According to r²SCAN-D4/SMD//B3LYP-D4, Sn–O bond cleavage in Sn(OH)3-OSn(OH)3 (SnO2 cluster model) by HF2⁻ and NH4⁺ in aqueous solution (pathway with the new ligand coordinating to the metal first, 3 additional explicit waters, preformed etchant complex at 1 mol/L) (remark: this method missed its lab check; includes the metal's uptake of water; the metal may hold too few waters; forms with a further bridge, which can be much lower, were left out) has a G(reactant complex) − G(separated reactants) at 25 °C of -66.9 kJ mol⁻¹, a Gibbs free energy difference ΔG at 25 °C of transition state 1 (Sn-F formation accompanied by H transfer) with respect to the sum of the isolated reactants of -44.6 kJ mol⁻¹, a Gibbs energy change at 25 °C from the separated reactants to the first intermediate (bond uncleaved, metal bearing a new group other than water) of -113.0 kJ mol⁻¹, a relative free energy ΔG of transition state 2 (Sn–F bond making accompanied by 2 H transfers) at 25 °C with the separated reactants taken as zero of -68.1 kJ mol⁻¹, a G_rel of intermediate 2 after coordination of a new non-water ligand to the metal and before bond cleavage (25 °C, reference: separated reactants) of -136.0 kJ mol⁻¹ and a ΔG(separated reactants → Sn-O cleavage TS3) at 25 °C of -86.1 kJ mol⁻¹. According to ωB97M-V/C-PCM//B3LYP-D4, the aqueous cleavage of the Si-O bond of Si(OSiH3)2(CH3)-OSiH3 (a cluster model of a low-k organosilicate) by OH⁻ (3 further explicit waters, etchant at 1 mol/L, associative path) (remark: this method missed its lab check) has a G(reactant complex) − G(separated reactants) at 25 °C of 47.2 kJ mol⁻¹, a first transition-state free energy referenced to the reactants at infinite separation (silicon–oxygen bond formation, 25 °C) of 54.4 kJ mol⁻¹, a ΔGIM relative to the sum of the isolated reactants (adduct intermediate, T = 25 °C) of 20.9 kJ mol⁻¹, a free energy of the second transition state (Si–O bond breaking) relative to the isolated reactants at 25 °C of 36.2 kJ mol⁻¹ and a Gibbs energy ΔG of the post-reactive complex relative to the reactants at infinite separation (25 °C) of -4.5 kJ mol⁻¹.